formula; system; method; remark; result
Sn at the coincidence interface of Ru(0001) with two sheets of graphene; interfacial area of 0.82 nm² per solute, 13:16 surface-cell matching, rotated 13.9°, strains of -1% and -1% applied to the graphene; r2SCAN+rVV10; "not checked against measurements; an idealized interface, with no sites tried inside the graphene"; energy change on moving the solute from a substitutional site in bulk Ru to the most stable segregation site -1.57 eV
interfacial Sn at coincident Ru(0001)/low-quartz SiO2(0001) (O-terminated); Γ = 1/0.82 atoms/nm², 13:4 interface supercell, twisted by 13.9°, SiO2 lattice strained -0.9% and -0.9%; GGA-PBEsol; "not checked against measurements; an idealized interface, with no sites tried inside the SiO2"; energy change on moving the solute from a substitutional site in bulk Ru to the most stable segregation site -1.52 eV
Mg at the (10-13)[1-210] symmetric tilt grain boundary in hcp Ru; one solute atom per 0.67 nm²; r2SCAN meta-GGA; this method missed its lab check; energy change on moving the solute from a substitutional site in bulk Ru to the most stable segregation site -0.66 eV
Ge at the coincidence interface of Ru(0001) with bcc Ta(110); substituting on the most compressed Ru site, one solute atom per 0.76 nm², matched at 6:5 surface cells, rotated by 19.5°, Ta strained by 0.2% and -1.8%; r2SCAN meta-GGA; "not checked against measurements; an idealized interface, with no sites tried inside the Ta"; solute binding energy relative to a substitutional site in bulk Ru, negative if bound -0.06 eV
interfacial Ge in the Ru(0001)/β-Si3N4(0001) coincidence-lattice supercell; Γ = 1/1.58 atoms/nm², 25:3 interface supercell, twisted by 30°, Si3N4 lattice strained 2.6% and 2.6%; r2SCAN meta-GGA; "not checked against measurements; an idealized interface, with no sites tried inside the Si3N4"; energy change on moving the solute from a substitutional site in bulk Ru to the most stable segregation site -1.30 eV